First-principles data

At the PBEsol level, Sc3In2N5 (C2/m) (remark: doubtful) shows a hole mass (harmonic mean over directions) of 0.776 m_e. At the PBEsol level, Cd2YBiO4Br2 (Pm) (remark: doubtful) shows a hole mass (harmonic mean over directions) of 2.069 m_e. At the PBE+rVV10L level, Hf2SnS2Se4 (Cm) shows a hole mass (harmonic mean over directions) of 0.329 m_e. At the PBE level, Cs3As2I9 (P-3m1) (remark: doubtful) shows a hole mass (harmonic mean over directions) of 1.011 m_e. According to PBEsol, BaSrTiO4 (I4mm) (remark: doubtful) has a hole mass (harmonic mean over directions) of 1.735 m_e. At the PBE level, MgCd2Pb3O6 (Imm2) shows a hole mass (harmonic mean over directions) of 1.019 m_e. According to PBE, ordered LiTa0.5Nb0.5O3 (C2) has a hole mass (harmonic mean over directions) of 1.579 m_e. According to PBE, SnCaZn2Hf4O12 (Immm) (remark: doubtful) has a hole mass (harmonic mean over directions) of 2.551 m_e. At the PBEsol level, ordered Hf0.25Zr0.75SnS4 (P2/m) shows a hole mass (harmonic mean over directions) of 0.640 m_e and an energy of mixing from ZrSnS4 and HfSnS4 in the Imma structure of 0.095 meV/atom. According to PBEsol, Ga3As2PO12 (C2) (remark: doubtful) has a hole mass (harmonic mean over directions) of 5.715 m_e. According to PBE+U, NaLiTaVO6 (R3) has a hole mass (harmonic mean over directions) of 2.728 m_e. According to PW91, InGaAl4As4Sb2 (Cm) has a hole mass (harmonic mean over directions) of 0.328 m_e. According to LDA, an ultrathin sheet of WMo2S3Se3 (Cm) (1 layer) has a hole mass (harmonic mean over directions) of 0.597 m_e. At the r2SCAN level, Al6PSb5 (Pm) shows a hole mass (harmonic mean over directions) of 0.216 m_e. According to WC, AlGaHfMoO8 (Cm) (remark: doubtful) has a hole mass (harmonic mean over directions) of 6.049 m_e. At the PBEsol level, Hf4SnGeSi2O16 (P-4m2) (remark: doubtful) shows a hole mass (harmonic mean over directions) of 3.030 m_e. At the LDA level, an ultrathin sheet of BiSb5Te9 (Cm) (1 layer) shows a hole mass (harmonic mean over directions) of 0.523 m_e. At the r2SCAN level, MgCd2Hg3S6 (Cm) shows a hole mass (harmonic mean over directions) of 0.253 m_e, a highest zone-centre vibration of the computed cell of 332.8 cm⁻¹ and an energy of mixing from CdHgS2 and MgHgS2 in the R3m structure of -0.117 meV/atom. According to r2SCAN+rVV10, ordered In1.5Al0.5O3 (R3) has a hole mass (harmonic mean over directions) of 2.676 m_e. According to PBE+D3(BJ), Bi2Sb6SeS5Te6 (Pm) has a hole mass (harmonic mean over directions) of 0.262 m_e and an energy of mixing from BiSb3Se3Te3 and BiSb3S3Te3 in the R3m structure of -0.440 meV/atom. According to PW91, SnSi2Ge3 (Imm2) (remark: doubtful: the gap is so narrow that the bands may be inverted) has a hole mass (harmonic mean over directions) of 0.079 m_e. According to PBEsol, Cd2ZnCuGe2O8 (Pm) has a hole mass (harmonic mean over directions) of 2.358 m_e and a largest spin moment on one atom of 0.565 μB. According to PBE+D3(BJ), ordered InSe0.5S0.5 (P63mc) has a hole mass (harmonic mean over directions) of 0.202 m_e, a shear modulus (Hill average) of 14.82 GPa, a Young's modulus (Hill average) of 37.84 GPa, an elastic constant C11 of 67.60 GPa and an elastic constant C12 of 22.14 GPa. According to r2SCAN, ScSbSe2Te (R3m) has a hole mass (harmonic mean over directions) of 0.471 m_e.